DFT results

formula, theory, remark, interfacial work of separation [J m-2]
Fm-3m ZrN(100) on I23 Bi12GeO20(100), r²SCAN+rVV10, this method failed a lab check: work of separation, 2.22
hexagonal Zr(0001) grown on tetragonal AgYTe₂(100), r²SCAN+rVV10, this method failed a lab check: work of separation, 2.01